First-principles data

gas-phase reaction Si(NMe2)3(acac) → Si(NMe2)3 + acac, acac: acetylacetonato by a collision-limit estimate on ωB97M(2)//PBE0-D3(BJ) (remark: not checked against measurements) => upper-limit estimate of log10(k∞ / s⁻¹) at T = 200 °C -26.1, upper-limit estimate of log10(k∞ / s⁻¹) at T = 300 °C -17.9, upper-limit estimate of log10(k∞ / s⁻¹) at T = 400 °C -12.1
amorphous HfO2 with 6.7 OH per nm², reaction O-H* + Hf(OtBu)4 → O-Hf(OtBu)3* + tBuOH (Hf(OtBu)4 = tetrakis(tert-butoxo)hafnium) at a full inhibitor layer of bis(dimethylamino)dimethylsilane (bound by SiMe2(NMe2)2 + H* → SiC4H12N* + C2H7N; 1.7 per nm²), 1.19 nm² cell by rev-vdW-DF2//r2SCAN+rVV10 (remark: not checked against measurements; a higher saddle may lie on the way; a surface atom is drawn up, over an unknown barrier; an unconfirmed saddle; crowded by its periodic images; one patch of a glass that a learned potential made) => activation barrier relative to the adsorbed state 1.64 eV
bare W(110) surface, reaction MoO2(acac)2 → C10H13MoO6* + H* (by C-H scission; MoO2(acac)2 = bis(acetylacetonato)dioxomolybdenum) at a full inhibitor layer of aniline (bound by aniline → C6H6N* + ½ H2; 2.0 per nm²), less one molecule per cell,, 1.48 nm² cell, gas at 10 Pa by transition-state theory on rev-vdW-DF2//r2SCAN+rVV10 (remark: not checked against measurements; with estimated vibrations) => log10 of the net rate per site in s⁻¹ at 150 °C, for this reaction in the absence of competing ones 4.2, log10 of the net rate per site in s⁻¹ at 250 °C, for this reaction in the absence of competing ones 4.1, log10 of the net rate per site in s⁻¹ at 350 °C, for this reaction in the absence of competing ones 4.1
zinc- and silicon-codoped wurtzite AlN, with 8.33% and 8.33% of cation sites occupied, respectively, stress-free, one quasi-random Al40Zn4Si4N48 cell by HSE => c-axis longitudinal acoustic velocity with piezoelectric stiffening 10.63 km s⁻¹
HfN (hafnium nitride) (Fm-3m, no. 225), Zn diffusion via vacancies, on N's site, paired with a vacancy of N by PBEsol on r2SCAN geometries (remark: not checked against measurements) => vacancy–solute binding energy, positive for attraction 0.24 eV
bare NiAl(110) surface, surface Al atom (bonded to 6 Ni and 3 Al, and to N of the adsorbate; 0.2 Å above the adsorbate-free surface's top heavy atom) beside intact adsorbed SiH2(NMe2)2, coverage 1.08 per nm² by r2SCAN+rVV10 => Al-Ni bond length (min) 2.41 Å, longest Al–Ni bond length 2.63 Å, lower end of the Al–Al bond-length range 2.91 Å, longest Al-Al bond distance 2.94 Å, Al(surface)-N(adsorbate) bond distance 2.16 Å
diffusion of the Ge interstitial or interstitialcy along the Σ19 (331)[1-10] symmetric tilt grain boundary in diamond-cubic Si, charge 0 by HSE (remark: not checked against measurements) => activation energy for migration along [1-10] 0.43 eV, activation energy for migration along [11-6] 2.07 eV, lowest activation energy for migration along the boundary minus that in the bulk -0.25 eV, migration barrier in the easiest direction minus the bulk's, plus the segregation energy -1.83 eV
amorphous InGaZnO4, In atom (with a share of the trapped electrons; neighbours O at 2.11, 2.12, 2.19 and 2.36 Å; nearest metal In at 3.07 Å; 1.75 Å from the defect) at an O vacancy (charge 0; the missing O was bonded to 3 In and 1 Ga; nearest metals In at 1.8 Å, In at 2.0 Å, In at 2.2 Å, Ga at 2.4 Å and Ga at 3.3 Å) by HSE06 on r2SCAN geometries (remark: such values missed their lab check, which had only other elements; a learned potential made the glass) => ¹¹⁵In nuclear quadrupole coupling constant (C_Q) -153 MHz, electric field gradient asymmetry parameter 0.26
amorphous SiCN:H dielectric whose H atomic fraction is 39% (represented by Si36N22C28H54), reaction Si-C + HBr → Si-Br + H-C of one molecule with one Si-C bond, mean over 3 typical bonds by r2SCAN on r2SCAN+rVV10 geometries (remark: the same calculation in r2SCAN+rVV10 missed its lab check on reaction energies; the glass is a bond-switching model; many such bonds gave no path) => ΔrE relative to the infinitely separated molecule and glass, negative if exoergic 0.80 eV
4H-silicon carbide, N at the C position, 4H polytype, hexagonal (h) C site, charge +1, no free-carrier scattering, 1e20 defects/cm³ by HSE06 (partly with r2SCAN force constants) + T-matrix and Boltzmann transport (remark: the same calculation in r2SCAN missed its lab check on dopants that give free carriers; the defect's scattering is probably a little low) => average inverse relaxation time for phonon-defect scattering at 2 THz (force-constant change ΔK only) 0.0022 ns⁻¹, average inverse relaxation time for phonon-defect scattering at 3 THz (force-constant change ΔK only) 0.013 ns⁻¹, average inverse relaxation time for phonon-defect scattering at 4 THz (force-constant change ΔK only) 0.047 ns⁻¹, average inverse relaxation time for phonon-defect scattering at 6 THz (force-constant change ΔK only) 0.31 ns⁻¹, average inverse relaxation time for phonon-defect scattering at 8 THz (force-constant change ΔK only) 1.6 ns⁻¹, average inverse relaxation time for phonon-defect scattering at 12 THz (force-constant change ΔK only) 9.2 ns⁻¹
gas-phase negative ion formation via e⁻ + SiHClI2 → SiClI2 + H⁻ by PBE0-D3(BJ)//ωB97X-D3(BJ) (remark: not checked against measurements) => thermochemical threshold at 0 K 2.84 eV
aqueous oxidation of the Si-Si bond of Si(SiH3)(SnH3)(OH)-SiH3 (a cluster model of SiGeSn) by HO2⁻, 3 further explicit waters, etchant at 1 mol/L, multistep oxidation by ωB97M-V/SMD//B3LYP-D4 (remark: this method missed its lab check; a lower path may exist) => maximum Gibbs energy rise from the reactants or any minimum to a later transition state at 25 °C 51.2 kJ mol⁻¹, base-10 logarithm of the per-bond Eyring rate in s⁻¹ at 25 °C and an etchant concentration of 1 mol L⁻¹ 3.8, decimal logarithm of the second-order Eyring rate coefficient per bond in dm³ mol⁻¹ s⁻¹ at 25 °C and infinite dilution 6.6
O migration at Ru(0001) (toward the bulk), the most weakly bound atom of an adsorbed layer of 5.2 O atoms/nm² (3 per cell), with the others left on the surface, from its most stable site up to 2.15 Å deep to that 2.15 to 4.3 Å deep by rev-vdW-DF2 (remark: not checked against measurements) => ZPE-uncorrected overall barrier 2.13 eV, ZPE-corrected barrier minus uncorrected barrier -0.02 eV, ν0(300 °C) 7.9e+12 s⁻¹
reaction Cu(Me-amd)* → Cu* + Me-amd* on Al-terminated θ-CuAl2(001), Me-amd: N,N'-dimethylacetamidinate by harmonic transition-state theory on optB88-vdW//rev-vdW-DF2 (remark: the same calculation in rev-vdW-DF2 missed its lab check on barriers; no saddle, as the path falls straight to the products) => log10 of the forward rate constant in s⁻¹ at 200 °C 8.4, log10 of the forward rate constant in s⁻¹ at 300 °C 8.9, log10 of the forward rate constant in s⁻¹ at 400 °C 9.3, log10 of the reaction probability per incident gas molecule at 300 °C 0.0
electron-induced loss of a singly charged fluorine cation from gas-phase C2HF5 leaving neutral CF3CHF and 2 free electrons, parent molecule: pentafluoroethane by ωB97M-V//ωB97X-D3(BJ) => thermochemical threshold at 0 K 22.47 eV
gas-phase protolysis Ir(EtCp)(chd) + HCOOH → Ir(HCOO)(chd) + EtCpH, EtCpH: 1-ethylcyclopentadiene, chd: 1,3-cyclohexadiene by ωB97M-V//ωB97X-D3(BJ) => Eckart tunneling coefficient of the highest-lying transition state at 100 °C 3.6, Eckart tunneling coefficient of the highest-lying transition state at 200 °C 2.2, Eckart tunneling coefficient of the highest-lying transition state at 300 °C 1.7, Eckart tunneling coefficient of the highest-lying transition state at 400 °C 1.5